Calculated properties

formula & method & remark & thermochemical threshold at 0 K [eV] \\
\hline
electron-attachment-induced fragmentation of vapor-phase TiCl$_3$Br into TiCl$_2$Br⁻ and neutral Cl & r²SCAN-D4//ωB97X-D3(BJ) & not checked against measurements & 2.24 \\
electron-induced dipolar dissociation of gaseous GaH$_3$(CO) into H⁻ and GaH$_2$(CO)⁺ & r²SCAN-D4//ωB97X-D3(BJ) & not checked against measurements & 9.36 \\
the gas-phase dissociative electron attachment e⁻ + disilazane → NSi2H6⁻ + H & ωB97M-V//ωB97X-D3(BJ) & not checked against measurements & 1.69 \\
gas-phase dissociative ionization e⁻ + Te(SiMe3)F → TeF⁺ + SiMe3 + 2 e⁻ & B2GP-PLYP-D3(BJ)//ωB97X-D3(BJ) & not checked against measurements & 11.95 \\